DFT results

Task: estimate the RPBE + transition-state theory with a kT/h prefactor result for a near-interface Ge dangling bond with three Ge back-bonds at SiO₂/Ge(001) (1.1 Å into the Ge from interface 2, total charge 0, reaction: Ge-H → bare Ge + H in a nearby bond) (remark: one path at one site in one model; not checked against measurements).
Answer: log10 of the zero-point-corrected forward rate per second (at 125 °C) -6.2 and log10 of the zero-point-corrected forward rate per second (at 400 °C) 1.8

Task: estimate the optB88-vdW//rev-vdW-DF2 result for the reaction Ni(CH2CHCH2)(Cp)* → Ni(CH2CHCH2)* + (Cp)* on Al/Ni-terminated NiAl(110) precovered with 5.3 CH3 per nm² (0.94 nm² cell) (remark: the same calculation in rev-vdW-DF2 missed its lab check on clean surfaces' barriers; the saddle has no imaginary mode on a rigid slab; a lower path may have been missed; DFT didn't follow the whole path).
Answer: activation barrier from the adsorbed reactant 1.14 eV and energy of the transition state relative to the gas-phase reactant 0.29 eV

Q: What does r²SCAN with half a core hole give for an O atom (neighbours Ga at 1.85 Å (which has 4 O), Zn at 1.94 Å (4 O), Zn at 1.99 Å (4 O); 2.36 Å from the defect) at an O vacancy (charge +2; the missing O was bonded to 1 Ga and 2 Zn; nearest metals Zn at 2.0 Å, Zn at 2.7 Å, Ga at 2.7 Å, Zn at 2.8 Å and Zn at 3.0 Å) in amorphous Ga-Zn mixed oxide with a molar Ga-to-Zn ratio of 1:5 (1 eV broadening, energies calibrated against the measured ZnO peak) (remark: such values missed their lab check; a learned potential made the glass; includes a lasting rearrangement of the glass)?
A: The onset of the O K-edge absorption (where the cross-section reaches 0.25 Mb) is 531.43 eV, the centroid of the O K-edge absorption (over 528 to 548 eV) is 538.98 eV, the peak energy of the O K-edge absorption (1st of 3 peaks) is 534.5 eV, the peak energy of the O K-edge absorption (2nd of 3 peaks) is 536.4 eV and the peak energy of the O K-edge absorption (3rd of 3 peaks) is 540.7 eV.

Q: What does LAK on r²SCAN geometries give for a Ga atom (neighbours O at 1.85, 1.85 and 1.91 Å; nearest metal In at 3.16 Å; 1.86 Å from the defect) with the most spin in its sphere at an O vacancy with one H 2.6 Å away (charge 0; as H on metal; the missing O was bonded to 2 In and 1 Ga; the metals nearest to the vacant site are Ga at 1.9 Å, In at 2.3 Å, In at 2.3 Å, Ga at 3.0 Å and In at 3.4 Å) in amorphous In-Ga mixed oxide with a molar In-to-Ga ratio of 3:1 (remark: not checked against measurements; a learned potential made the glass; the isotropic part lacks core polarization; this form is never the stable one in HSE06)?
A: The isotropic ⁶⁹Ga hyperfine coupling is 2312 MHz, the principal ⁶⁹Ga hyperfine value (smallest in size) is 2233 MHz, the principal ⁶⁹Ga hyperfine value (middle in size) is 2236 MHz and the principal ⁶⁹Ga hyperfine value (largest in size) is 2465 MHz.

Task: estimate the PBE0-D3(BJ)/SMD//B3LYP-D4 result for the aqueous cleavage of the In-N bond of In(NH2)2(NH3)-NHIn(NH2)2(NH3) (a cluster model of InN) by acid hydrolysis with H3O⁺ (3 further explicit waters, etchant at 1 mol/L, hydrolysis) (remark: this method missed its lab check; includes the metal's uptake of water; the metal may hold too few waters; forms with a further bridge, which can be much lower, were left out).
Answer: Gibbs energy of the reactant complex relative to the separated reactants (25 °C) -325.1 kJ/mol, Gibbs energy of the transition state relative to the separated reactants (In-N breaks, 25 °C) -251.3 kJ/mol and Gibbs energy of the product complex relative to the separated reactants (25 °C) -289.5 kJ/mol

Task: estimate the RPBE on rescaled r²SCAN geometries result for a free-standing 1.06 nm thick (100) film of TiN in Fm-3m (5 atomic layers, with 5.6 O atoms/nm² adsorbed in an ordered layer on the top face) (remark: partly reconstructed from the ideal cut).
Answer: density of states at the Fermi level (per atom of the conductor) 0.403 states/(eV atom)

Q: What does finite-field PBEsol give for those unreacted O-H bonds that were held in place (3 per cell) around the step O-H* + MoCl5 → O-MoCl4* + HCl on α-cristobalite SiO2(101) with 4.9 single silanols per nm² (1.6 nm² cell) (remark: not checked against measurements; each bond is taken as a local mode)?
A: The summed infrared intensity of their stretches (before the step, field normal to the surface) is 23 km/mol.

Task: estimate the DFT-PBEsol result for the band of the rock of CH2 bonded to C and N (mixed with the rock of CH3 bonded to C; one mode per cell) at the reacting site after the step N-H* + Hf(NEtMe)4 → N-Hf(NEtMe)3* + HNEtMe on (2×1)-reconstructed Si(100) surface with each dimer capped by one NH₂ and one H and all NH₂ on the same side of the row (1.2 nm² supercell) (remark: not checked against measurements; the product may have lower forms; rough, from few k-points).
Answer: infrared intensity (per cell, summed over both in-plane directions) 4.9 km/mol

Q: What does r²SCAN+rVV10 give for a surface O atom (bonded to 3 Hf, and to Mo of the adsorbate; 1.2 Å below the adsorbate-free surface's top heavy atom) beside intact adsorbed Mo(NtBu)2(NMe2)2 on HfO₂(1̄11) (monoclinic, hydroxylated, 2.3 terminal OH nm⁻² + 2.3 bridging OH nm⁻²) (coverage 0.57 × 10¹⁴ cm⁻²)?
A: The shortest bond length O-Hf is 2.17 Å, the longest bond length O-Hf is 2.25 Å and the bond length O-Mo (to the adsorbate) is 2.43 Å.

Q: What does optB88-vdW//rev-vdW-DF2 give for CH₃* on Al-terminated D0₂₃ (tI16) ZrAl₃(110) (remark: the same calculation in rev-vdW-DF2 missed its lab check)?
A: The adsorption energy (negative if bound) is -2.19 eV and the formation energy (against CH4(g) and H2(g)) is 0.22 eV.

Q: What does RPBE//rev-vdW-DF2 give for CH₃CCH* → CH₂CCH* + H* on Al/Cu-terminated η2-CuAl(001) (axes b < c < a) (remark: the barrier may be too low, as DFT didn't follow the whole path)?
A: The activation barrier from the adsorbed reactant is 1.42 eV and the energy of the transition state relative to the gas-phase reactant is 0.07 eV.

Task: estimate the HSE06 at r²SCAN's lattice result for the N_{O}–Va_{O} complex in A-lanthana (0 charge state, O sites with CN = 4 and CN = 6, Cs symmetry).
Answer: mean distance from N to 3 La neighbours (for the defect's N) 2.338 Å